Computed values

Q: What does DFT (r2SCAN) give for the (10-10) surface of Cu10Sn3 in P63/m (slab: large)?
A: The r²SCAN adsorption energy of O is 0.494 eV.